r²SCAN + SOC gives Zn₂MnTeO₆ (C2/c) a magnetic anisotropy energy density of 0.0028 MJ/m³ and an anisotropy energy E_ani of 0.0021 meV per magnetic atom. r2SCAN predicts that the 197Au Mössbauer resonance in Sc₂AgAu (P4/mmm) has an electric quadrupole splitting at the gold nucleus of 0.70 mm/s, a principal component of the electric field gradient at the gold site of 6.56 ×10²¹ V/m² and a (Vxx − Vyy)/Vzz at the Au site of 0.00.